{"compound": "V2Ti2CrO8", "space_group": "P1, no. 1", "method": "Meep, on r2SCAN+U with the gap of HSE06", "193 nm extinction ratio as a wire-grid polarizer [dB]": 37.3, "transmission of the wire grid at 193 nm [%]": 26}